DFT results

harmonic transition-state theory on r2SCAN+rVV10//rev-vdW-DF2 run on the reaction SiFI2* → SiI2* + F* on Si-terminated tetragonal MoSi2(112) (remark: the same calculation in rev-vdW-DF2 missed its lab check on barriers; a pose with a barely broken bond is lower; only an estimate, as no saddle converged) finished: 300 °C reverse rate constant per site at unit coverages, log10(k/s⁻¹) = 5.2
harmonic transition-state theory on optB88-vdW//rev-vdW-DF2 run on formation of MoI* and NH3* from Mo(NH3)I* on the Mo/N-terminated (001) facet of β-phase Mo2N (remark: the same calculation in rev-vdW-DF2 missed its lab check on barriers; the program warned about an electronic state) finished: 300 °C reverse rate constant per site at unit coverages, log10(k/s⁻¹) = 6.6
harmonic transition-state theory on optB88-vdW//rev-vdW-DF2 run on surface reaction NbCl2* + H* → NbCl* + HCl* on the Si-terminated NbSi2(10-12) surface (remark: the same calculation in rev-vdW-DF2 missed its lab check on barriers) finished: 300 °C reverse rate constant per site at unit coverages, log10(k/s⁻¹) = 10.8
harmonic transition-state theory on optB88-vdW//rev-vdW-DF2 run on the reaction NH3* + F* → NH2* + HF* on Mo(110) precovered with 10.7 F per nm², 1.12 nm² cell (remark: the same calculation in rev-vdW-DF2 missed its lab check on clean surfaces' barriers; an adsorbed state may be short-lived; the layer has a lower arrangement that the search missed; the layer rearranges into a higher form than its reference, and a lower one may exist) finished: 300 °C reverse rate constant per site at unit coverages, log10(k/s⁻¹) = 9.9
harmonic transition-state theory on r2SCAN+rVV10//rev-vdW-DF2 run on surface reaction NH2* + O* → NH* + OH* on the Si-terminated CoSi2(111) surface (remark: the same calculation in rev-vdW-DF2 missed its lab check on barriers) finished: 300 °C reverse rate constant per site at unit coverages, log10(k/s⁻¹) = 13.1
harmonic transition-state theory on r2SCAN+rVV10//rev-vdW-DF2 run on *Ta(CH3)3Cl2 → *Ta(CH3)2Cl2 + *CH3 on the Al-terminated (110) facet of Al3Ta (remark: the same calculation in rev-vdW-DF2 missed its lab check on barriers; DFT didn't follow the whole path) finished: 300 °C reverse rate constant per site at unit coverages, log10(k/s⁻¹) = -7.5, log10 of the reactive sticking coefficient at 300 °C = -5.1
harmonic transition-state theory on RPBE//rev-vdW-DF2 run on the reaction SiCl3F* → SiCl2F* + Cl* on Si-terminated IrSi(011) (axes b < a < c) finished: 300 °C reverse rate constant per site at unit coverages, log10(k/s⁻¹) = -8.5, log10 of the reactive sticking coefficient at 300 °C = -15.9
harmonic transition-state theory on r2SCAN+rVV10//rev-vdW-DF2 run on bond scission of adsorbed SiH2(CH3)2 that gives SiH(CH3)2* and H* on ruthenium (0001) (remark: the same calculation in rev-vdW-DF2 missed its lab check on barriers; it probably has a faster way to split; no saddle was found on the path; a reactant or product has no intact minimum) finished: 300 °C reverse rate constant per site at unit coverages, log10(k/s⁻¹) = 12.8
harmonic transition-state theory on optB88-vdW//rev-vdW-DF2 run on dissociation of adsorbed HCO into adsorbed CH and O on Co/Si-terminated CoSi(100) at a preadsorbed Si coverage of 13.7 nm⁻², 1.17 nm² cell (remark: the same calculation in rev-vdW-DF2 missed its lab check on clean surfaces' barriers; the barrier may be far too high, as the path may not begin at the reactant's lowest pose) finished: 300 °C reverse rate constant per site at unit coverages, log10(k/s⁻¹) = -8.3
harmonic transition-state theory on rev-vdW-DF2 run on reaction SiH4* + Cl* → SiH3* + HCl* on Si-terminated C54-TiSi2(111) precovered with 10.3 Cl per nm², 1.36 nm² cell (remark: this method missed its lab check on clean surfaces' barriers; the surface itself rearranges; the layer rearranges into a lower form than its reference; an adsorbed state may be short-lived; the layer has a lower arrangement that the search missed; the layer rearranges into a higher form than its reference, and a lower one may exist; may include a further rebuilding of the surface; a lower path may have been missed; only an estimate, as no saddle converged) finished: 300 °C reverse rate constant per site at unit coverages, log10(k/s⁻¹) = -1.3
harmonic transition-state theory on r2SCAN+rVV10//rev-vdW-DF2 run on reaction Al(acac)Cl2* → AlCl2* + acac* on Al-terminated θ-CuAl2(001), acac: acetylacetonate (remark: the same calculation in rev-vdW-DF2 missed its lab check on barriers; the surface itself rearranges; DFT didn't follow the whole path) finished: 300 °C reverse rate constant per site at unit coverages, log10(k/s⁻¹) = 7.1
harmonic transition-state theory on optB88-vdW//rev-vdW-DF2 run on dissociation of SiI3N(C(CH3)(NCH3))(CH3)* into Me-amd* and SiI3* on the Ni-terminated δ-Ni2Si(100) surface (axes b < a < c), Me-amd: N,N'-dimethylacetamidinate (remark: the same calculation in rev-vdW-DF2 missed its lab check on barriers; the path may rise further; only an estimate, as no saddle converged; further bonds break past the saddle) finished: 300 °C reverse rate constant per site at unit coverages, log10(k/s⁻¹) = -3.0, log10 of the reactive sticking coefficient at 300 °C = 0.0
harmonic transition-state theory on optB88-vdW//rev-vdW-DF2 run on elementary step Al(C2H5)3* + TiI4* → Al(C2H5)3I* + TiI3* on the Al-terminated (110) surface of γ-TiAl (remark: the same calculation in rev-vdW-DF2 missed its lab check on barriers; only an estimate, as no saddle converged) finished: 300 °C reverse rate constant per site at unit coverages, log10(k/s⁻¹) = 1.1
harmonic transition-state theory on r2SCAN+rVV10//rev-vdW-DF2 run on breakdown of Al(CH3)2I already adsorbed on copper (111) into Al(CH3)I* and CH3* (remark: the same calculation in rev-vdW-DF2 missed its lab check on barriers; a bond is so stretched that an adsorbate may be little more than its pieces) finished: 300 °C reverse rate constant per site at unit coverages, log10(k/s⁻¹) = 9.3
harmonic transition-state theory on RPBE//rev-vdW-DF2 run on the reaction AlHF* → AlF* + H* on Al/Co-terminated CoAl(110) finished: 300 °C reverse rate constant per site at unit coverages, log10(k/s⁻¹) = 11.7
harmonic transition-state theory on RPBE//rev-vdW-DF2 run on bond scission of adsorbed Al(CH3)Cl that gives Al(CH3)* and Cl* on tungsten (110) finished: 300 °C reverse rate constant per site at unit coverages, log10(k/s⁻¹) = 8.8
harmonic transition-state theory on rev-vdW-DF2 run on the reaction Rh(MeCp)(chd)* + O* → Rh(MeCp)* + cyclo[CH(O)CHCH2CH2CHCH]* on Rh(211), chd: 1,3-cyclohexadiene (remark: this method missed its lab check on barriers; the barrier may be too low, as DFT didn't follow the whole path; DFT didn't follow the whole path) finished: 300 °C reverse rate constant per site at unit coverages, log10(k/s⁻¹) = -5.7
harmonic transition-state theory on RPBE//rev-vdW-DF2 run on the reaction Al(CH3)2* → Al(CH3)* + CH3* on Al/Ni-terminated NiAl(110) precovered with 6.4 CH per nm², 0.94 nm² cell (remark: the layer rearranges into a lower form than its reference; the layer has a lower arrangement that the search missed) finished: 300 °C reverse rate constant per site at unit coverages, log10(k/s⁻¹) = 11.7
harmonic transition-state theory on optB88-vdW//rev-vdW-DF2 run on H abstraction from adsorbed SiH3OC(CH3)(CHC(CH3)(O)), giving SiH2OC(CH3)(CHC(CH3)(O))* + H*, on Ir(211) (remark: the same calculation in rev-vdW-DF2 missed its lab check on barriers; a pose with a barely broken bond is lower; it probably has a faster way to split; the saddle is mainly another motion than the bond's breaking) finished: 300 °C reverse rate constant per site at unit coverages, log10(k/s⁻¹) = -4.0
harmonic transition-state theory on r2SCAN+rVV10//rev-vdW-DF2 run on Al(CH3)2Cl + TiF4 → Al(CH3)2ClF + TiF3 reaction with all species adsorbed on Al-terminated Al3Ti(110) (remark: the same calculation in rev-vdW-DF2 missed its lab check on barriers; may include the slab's own magnetism; only an estimate, as no saddle converged) finished: 300 °C reverse rate constant per site at unit coverages, log10(k/s⁻¹) = 3.7